With r2SCAN+D3(BJ), we obtain for C6H11NO2 (Pna21) (at 8 GPa) a distance from oxygen to the furthest atom in its first coordination sphere of 1.259 angstrom and a dilatation ΔV/V of -17.62 %.
Calculations on Sr4Cu4AsPBi2 (P-6m2) with DFT (r2SCAN) yield a formation enthalpy of -0.7 eV atom⁻¹.
With WC, we obtain for MgSnO3 (Cmcm) an electron effective mass m* of 0.24 m₀.
Calculations on NaRuS2 (P-3m1) with PET-OMat-S (machine-learned potential) yield a single-crystal elastic constant C44 of 24.95 GPa, a Poisson's ratio (Hill) of 0.364, a vL (polycrystal) of 4.499 km s⁻¹, an aggregate shear-wave velocity VS of 2.082 km s⁻¹ and a ΘD (elastic) of 265.2 K.
With hybrid DFT (HSE06), we obtain for Na4AuI5 (R-3m) a calculated bandgap of 2.6 eV.
Calculations on Sr2Ge3S8 (C2/m) with GW (G₀W₀@HSE06) yield a calculated bandgap of 2.0 eV.
Calculations on SmCo3B2 (P6/mmm) with DFT-PBEsol yield a density of states N(E) averaged over approximately EF ± 0.2 eV of 1.966 states/eV per atom, a spin polarization ratio near the Fermi energy of 72.72 % and a maximum atom-resolved spin moment of 5.275 μ_B.
Calculations on CdPb4S4Se (R3m) with DFT-PBEsol yield a calculated minimum direct energy gap of 0.358 eV.
With HSE06+BSE, we obtain for tetragonal zirconium(IV) oxide (+2.25% shear strain between [100] and [001]) a 589 nm refractive index with excitonic contributions included of 2.335. In experiments on ZrO2 (tetragonal, P42/nmc), the refractive index is 2.05 (film, visible region, approximate).
With DFT (r2SCAN), we obtain for Sr4Sb2Se (I4/mmm) a formation enthalpy of -1.4 eV atom⁻¹.
With DFT (r2SCAN), we obtain for DyHO2 (P2_1/m) a calculated bandgap of 1.2 eV.
With DFT (r2SCAN), we obtain for VCrPt6 (P4/mmm) (+1.5% biaxial strain in the (001) plane, other dimensions held) a density of states N(E) averaged over approximately EF ± 0.2 eV of 0.987 states/eV per atom, a spin polarization ratio near the Fermi energy of 44.45 %, a maximum atom-resolved spin moment of 3.436 μ_B, an elastic strain energy of 11.03 meV per atom and a half-trace of the in-plane stress tensor (compression negative) of 7.444 GPa.
Calculations on ScRhIn5 (P4/mmm) with PET-MAD-S 1.6 (machine-learned potential) yield a mean atomic volume of 22 Å3/atom.
With DFT-PBEsol, we obtain for Fe2Co3MnNi2 (Cmmm) (remark: not the ground state; without LO-TO splitting) a highest phonon wavenumber at q = 0 (without LO–TO splitting) of 298 cm-1.
With PET-OMAD-S (machine-learned potential), we obtain for In3Ga2AsSb4 (R3m) (+1% biaxial strain in the (0001) plane) an elastic strain energy of 1.709 meV per atom and a half-trace of the in-plane stress tensor (compression negative) of 0.890 GPa.
With DFT (r2SCAN), we obtain for Y6As2SbBi3 (C2/m) (-4.5% uniaxial strain along [100], other dimensions held) a density of states N(E) averaged over approximately EF ± 0.4 eV of 0.129 states/eV per atom, an elastic strain energy of 31.86 meV per atom and a uniaxial tensile stress (negative in compression) of -8.512 GPa.
With optB88-vdW, we obtain for GaSnBi (I4mm) (+1% biaxial strain in the (100) plane, other dimensions held) a calculated bandgap of 0.0 eV.
Calculations on Cr2Ir (Cmcm) with mBEEF (remark: doubtful: the average over energy may be far from the value at the Fermi level itself, and can even change the other way) yield a density of states N(E) averaged over approximately EF ± 0.2 eV of 1.070 states/eV per atom.
With hybrid DFT (HSE06), we obtain for NaLiZnO2 (P3m1) (-3.6% uniaxial strain along [0001]) a lattice parameter a of 3.310 angstrom, a c of 5.612 angstrom, a ρ of 3.970 g cm⁻³, an avg. NN distance rNN of 2.043 angstrom, a minimum distance from O to its nearest neighbors of 1.934 angstrom and a distance from oxygen to the furthest atom in its first coordination sphere of 2.014 angstrom.
With PET-MAD-S 1.6 (machine-learned potential), we obtain for NbVS5 (P4/nmm) a bulk elastic modulus of 28 GPa.
Calculations on SnSi5N8 (Pm) with evGW@r2SCAN yield a calculated minimum direct energy gap of 5.668 eV and a median photon energy hν for optical transitions of 12.05 eV.
Calculations on C4H10N2O2 (Pnma) (-0.8% biaxial strain in the (100) plane) with PBEsol+D3(BJ) yield a calculated bandgap of 4.4 eV.
Calculations on Sc2TiIn (P4/mmm) (on the lattice of Sc2ZrIn) with hybrid DFT (HSE06) yield a bulk elastic modulus of 58 GPa.
With DFT-PBEsol, we obtain for W3Mo2Ru3 (Pm) (at 5 GPa) a density of states N(E) averaged over approximately EF ± 0.2 eV of 0.976 states/eV per atom.